Ba-substituted rocksalt CaO (1 Ba_Ca per 16-f.u. cell) (stress-free) was studied in LDA (remark: not checked against measurements), where its mixing energy relative to 0.937 rock-salt CaO + 0.063 rock-salt BaO equals 73.1 meV per formula unit.

Within r2SCAN+rVV10, the band of the antisymmetric N-H stretch of hydrogen-bonded NH2 bonded to Si (one mode per cell) at the reacting site after the step N-H* + Hf(NMe2)4 → N-Hf(NMe2)3* + HNMe2 on amorphous Si3N4 with 4.3 NH2/nm² and 4.3 NH/nm² (1.2 nm² cell) (remark: not checked against measurements; one small patch, and a learned potential made the glass; the product may have lower forms) is found to have an absolute IR intensity A per cell (E-field perpendicular to the surface) of 0.8 km/mol.

Within transition-state theory on rev-vdW-DF2//r2SCAN+rVV10, the etch step CCl4(g) → CCl3 (on 1 Ag) + Cl (on 3 Ag) (CCl4 breaking its C-Cl bond) on uncovered Ag(111) surface (1.15 nm² cell) (remark: not checked against measurements) is found to have a log10 of the rate of passing over the activation barrier in s⁻¹ per available site, gas reactant at 1 Torr, 25 °C of 4.4, a log10 of the rate of passing over the activation barrier in s⁻¹ per available site, gas reactant at 1 Torr, 250 °C of 3.6, a log10 of the rate of passing over the activation barrier in s⁻¹ per available site, gas reactant at 1 Torr, 600 °C of 3.4, a common logarithm of the elementary-step rate constant in s⁻¹ at 25 °C, referenced to the adsorbed state of 9.6, a common logarithm of the elementary-step rate constant in s⁻¹ at 250 °C, referenced to the adsorbed state of 11.1 and a common logarithm of the elementary-step rate constant in s⁻¹ at 600 °C, referenced to the adsorbed state of 11.9.

Within r2SCAN on r2SCAN+rVV10 geometries, Hf-doped 2H-MoSe2 (P63/mmc) with 4.17% of Mo sites substituted (6.7×10²⁰ cm⁻³) (bulk layered crystal, periodic array of neutral dopants, at the undoped r2SCAN+rVV10 lattice, no spin-orbit coupling) (remark: not checked against measurements) is found to have an E(lowest split CBM level, doped) − E_CBM(undoped) of -0.011 eV, an unfolded spectral weight of the lowest component of the split conduction band minimum of 40 %, a shift with doping of the next-to-lowest level of the split conduction band minimum (CBM) of 0.053 eV, a spectral weight of the first excited sublevel of the split conduction band minimum (CBM) of 30 %, a ΔE on doping (3rd-lowest sublevel of the split CB edge) of 0.114 eV and a spectral weight of level 3 (third-lowest in energy) of the split conduction band edge of 25 %.

Within HSE06-D3(BJ)//r2SCAN+rVV10, a neutral P atom on As's site in clean GaAs(110) under +3.0% biaxial strain (1.44 nm² cell) (remark: r2SCAN+rVV10 missed its lab check) is found to have a segregation energy from the sixth atomic layer to the top atomic layer, negative if favourable of 0.12 eV, an E(layer 2) − E(layer 6) of -0.03 eV, an energy change on moving the atom from the sixth layer to the third layer of 0.02 eV and a segregation energy from layer 6 to layer 4, negative if favorable of 0.00 eV.

Within harmonic transition-state theory on r2SCAN+rVV10//rev-vdW-DF2, the splitting of surface-bound SiBr2I2 into surface-bound SiBrI2 and one bromine adatom on the silicon/titanium-terminated (131) face of C54 TiSi2 (a-axis shortest, c-axis longest) (remark: the same calculation in rev-vdW-DF2 missed its lab check on barriers; it probably has a faster way to split; an earlier saddle may be higher; a reactant or product has no intact minimum) is found to have a base-10 logarithm of the per-site reverse rate constant in s⁻¹ at 300 °C and unit coverages of -0.8.

Within PBE0-D3(BJ)/SMD//B3LYP-D4, the aqueous cleavage of the Ge-O bond of Ge(OH)3-OSiH3 (a cluster model of SiGe's oxide) by water (2 further explicit waters, in pure water, associative path) (remark: this method missed its lab check) is found to have a Gibbs free energy of association of the separated reactants into the reactant complex at 25 °C of 12.5 kJ/mol, a Gibbs energy change from the separated reactants to the first intermediate (adduct) at 25 °C of 29.6 kJ/mol, a G_rel of intermediate 2 (adduct, 25 °C, reference: reactants at infinite separation) of 56.2 kJ/mol, a Gibbs free energy of TS3 (2 H transfers) relative to the separated reactants at 25 °C of 57.1 kJ/mol, a relative Gibbs energy of intermediate 3 (adduct, 25 °C, separated reactants = 0) of 45.5 kJ/mol and a Gibbs free energy of the product complex relative to the separated reactants at 25 °C of 18.5 kJ/mol.

Within B2GP-PLYP-D3(BJ)//ωB97X-D3(BJ), the gas-phase ion-pair formation e⁻ + Ru(CO)4(NCMe) → Ru(CO)3(NCMe)⁻ (rearranged) + CO⁺ + e⁻ (NCMe: acetonitrile) (remark: not checked against measurements) is found to have a thermochemical onset at 0 K of 14.13 eV.

Within r2SCAN with HSE06 band edges, a Ni dopant on a Ga site (Ni_Ga) in luzonite Ga0.75Al0.25As (an ordered alloy, in the growth that favours it most, with chemical potentials relative to the elements of -0.36 eV for Ni and -0.67 eV for Ga) (remark: the defect may not keep this charge in a larger cell; not checked against measurements) is found to have a ΔEf(q = +2) with the Fermi energy at the VBM of 2.43 eV.

Within rev-vdW-DF2 on r2SCAN+rVV10 geometries, the reaction Si-O + H2 → Si-H + H-O of one molecule with one Si-O bond in amorphous SiO2 (low density) (at one 1.61 Å bond picked as typical, with the attacked Si bonded to 4 O, and the leaving O to 2 Si at an angle of 125° to the bond) (remark: the same calculation in r2SCAN+rVV10 missed its lab check on reaction energies; the glass is a bond-switching model) is found to have a ΔE_rxn (vs. free molecule + empty glass, negative = favourable) of 1.72 eV.

As-doped 2H-MoTe2 (P63/mmc) with 1.56% of Te sites substituted (4.1×10²⁰ cm⁻³) (bulk layered crystal, periodic array of neutral dopants, at the undoped r2SCAN+rVV10 lattice, no spin-orbit coupling) was studied in LAK on r2SCAN+rVV10 geometries (remark: not checked against measurements), where its number of free holes contributed by each dopant atom equals 1.

Within LAK ΔSCF on r2SCAN geometries, an O atom (bonded to 4 Hf at 2.09 to 2.69 Å; 2.5 Å from the defect's centre; 4.3 Å into the monoclinic HfO2(010) from the electrode's outer plane) at interstitial F (1.9 Å into the monoclinic HfO2(010) from the electrode's outer plane) in a stack of monoclinic HfO2(010) film contacted on both sides by Pt(111) (remark: atoms' shifts narrowly missed their lab check; one small model of the interface) is found to have an O 1s core-level shift relative to the same atom in the defect-free structure of -0.25 eV.